r2SCAN predicts that S at the Ru/TiN coincidence phase boundary, (0001) plane of Ru against the N-terminated (111) plane of TiN (solute substitution for Ru at a distance of 1.4 Å from the interface plane, one solute per 1.01 nm², 16:13 surface-cell coincidence, 13.9° rotation, strain on TiN 0.3% and 0.3%) (remark: not checked against measurements; an idealized interface, with no sites tried inside the TiN) has a segregation energy from a substitutional site in bulk Ru (negative if bound) of -1.88 eV.

r2SCAN gives Cl-doped Σ13 (314̄0)[0001] symmetric tilt grain boundary in hcp Ru (one impurity atom per 0.83 nm²) (remark: this method missed its lab check) a segregation energy from a substitutional site in bulk Ru (negative if bound) (most stable site) of -2.02 eV.